DFT results

Task: estimate the r²SCAN result for the (1 0 1) Zr₂TiGeO₈ surface (I-42m, no. 121).
Answer: E_surf 1.3 J/m^2

Q: What does Boltzmann equation in r²SCAN+rVV10 give for zirconium dibromide (R-3m, no. 166) (temperature: 300)?
A: The mean κ_lat at T = 300 K obtained by solving the phonon Boltzmann equation with r2SCAN force constants is 14.83 W/mK, the lattice contribution to the thermal conductivity along the least conducting axis at 300 K, calculated by solving the BTE with the r²SCAN functional is 1.27 W/mK, the κ_L,max/κ_L,min at 300 K (r2SCAN, BTE) is 16.98, the mean fractional phonon linewidth at T = 300 K from r²SCAN Boltzmann transport calculations is 0.51 % and the wave-like tunneling fraction of the lattice thermal conductivity at 300 K from the Boltzmann transport equation with r2SCAN is 0.24 %.

Q: What does r²SCAN+U give for Bi₂NiO₆ (Pbcn, no. 60)?
A: The volume per atom is 12 Å3/atom.

Task: estimate the r²SCAN result for the (1 1 1) Ca₄LaBi₃O surface (P4/mmm, no. 123).
Answer: E_surf 0.7 J/m^2

Q: What does r²SCAN give for ZnSi3ON4 (Cc)?
A: The bulk modulus K is 140 GPa.

Task: estimate the r²SCAN+rVV10 with independent particles and HSE06's gap result for Cu₂CdSiTeSe₃ (Cm, no. 8).
Answer: spread of the absorption onset energy E_onset between polarisations 0.11 eV, independent-particle electronic dielectric constant 8.14, theoretical maximum solar cell efficiency for a film 500 nm thick 30.3 % and α at λ = 589 nm 5.29 per μm

Task: estimate the the Bethe-Salpeter equation (on r²SCAN's bands, from G0W0's gap) result for SrY2O4 (Pnma).
Answer: calculated optical gap (first bright exciton, based on the G₀W₀ band gap) 6.04 eV

Task: estimate the r²SCAN result for V₂Mn₅Co₂Al₃ (Immm, no. 71).
Answer: volume per atom 13 Å3/atom

Q: What does r²SCAN give for the (4 0 -3) MgGa₆Al₅Nb₃O₂₄ surface (Cm, no. 8) (remark: may be polar)?
A: The E_surf is 1.1 J/m^2.

Task: estimate the r²SCANh result for ScSbS₃ (Pna2₁, no. 33).
Answer: calculated band gap 2.2 eV

Q: What does r²SCAN+rVV10 give for the (10-12) Ti₆Ru₆AsP₅ surface (P-62m, no. 189)?
A: The E_surf is 2.3 J/m^2.

Task: estimate the r²SCANh result for TlLaO2 (R-3m).
Answer: E_form -2.4 eV atom⁻¹